Crystal; Space group; Case; Functional; Result
Cd4RbP2As; #166; +1.5% equibiaxial strain in (0001), other strain components zero; DFT-r2SCAN; "energy relative to the unstrained structure 4.412 meV/atom; mean biaxial stress (tension positive) 1.745 GPa"
ordered GaTe0.75Se0.25; #156; shear strain of +1.5% between the [0001] and [11-20] directions; DFT (LDA); "energy relative to the unstrained structure 0.197 meV/atom; τ 0.149 GPa"